Simulation summary

tetragonal CoEuGe3 (I4mm, #107) by GGA-PBEsol -> mean density of states in a window of roughly ±0.4 eV centred on E_F 1.409 states/eV per atom, spin polarisation of the electronic states near the Fermi level 73.51 %, maximum local spin moment 6.655 μB